Cs2RbNpBr6 (space group P21/c) | r2SCAN+rVV10 | spontaneous magnetization 0.11 T
Cl5PaPu (space group P21/m, no. 11) | r2SCAN+rVV10 | spontaneous magnetization 0.51 T
WNi12In3 (space group P4/mmm) | DFT-r2SCAN | spontaneous magnetization 0.067 T | spin polarization P at the Fermi energy -55 %
AuLa3 (space group Pnma, no. 62) | DFT-r2SCAN | spontaneous magnetization 0.045 T | spin polarization P at the Fermi energy 10 %
Co3Li4MnO16P4 (space group Pm, no. 6) | r2SCAN+U | spontaneous magnetization 0.081 T
BaSrCa4 (space group F-43m) | DFT-r2SCAN | spontaneous magnetization 0.001 T | spin polarization P at the Fermi energy 26 %
Ti12RhIn3 (space group P4/mmm) | DFT-r2SCAN | spontaneous magnetization 0.58 T | spin polarization P at the Fermi energy 33 %
Cu2RhF6 (space group Pnnm) | DFT-r2SCAN | spontaneous magnetization 0.10 T | spin polarization P at the Fermi energy -100 %
K3LiU2Te6 (space group C2/m) | r2SCAN+rVV10 | spontaneous magnetization 0.11 T | spin polarization P at the Fermi energy 100 %
Ca2Li3O6Pt (space group C2/m, no. 12) | DFT-r2SCAN | spontaneous magnetization 0.087 T | spin polarization P at the Fermi energy -97 %
Ni3O6Rh (space group R-3, no. 148) | r2SCAN+U | spontaneous magnetization 0.34 T | spin polarization P at the Fermi energy 100 %
CrSe4V (space group P-6m2, no. 187) | r2SCAN+rVV10 | spontaneous magnetization 0.095 T
YbPO4 (space group I41/a) | DFT-r2SCAN | spontaneous magnetization 0.19 T
Ba3Te7U (space group Imm2, no. 44) | r2SCAN+rVV10 | spontaneous magnetization 0.056 T | spin polarization P at the Fermi energy 57 %
Ni4Pd8Y (space group I4/mmm, no. 139) | DFT-r2SCAN | spontaneous magnetization 0.30 T | spin polarization P at the Fermi energy -68 %
Ga2MnNb6 (space group P-62m, no. 189) | DFT-r2SCAN | spontaneous magnetization 0.045 T | spin polarization P at the Fermi energy -15 %